DFT results

We ran PBEsol on a (1 1 0) slab of tetragonal Cl1 Cs1 I1 Tl1 [P4mm, no. 99] (slab thickness = 3.4 Å) and found that its ionization energy is 4.8 eV.